Computed values

With DFT (r2SCAN), we obtain for CrPd4Pt3 [Immm] a rigidity modulus of 65.9 GPa, a Young's modulus of 179 GPa, a lateral contraction ratio ν of 0.36, a mass per unit volume of 14.8 g/cm^3, an incompressibility K of 208 GPa and a universal anisotropy of 0.60.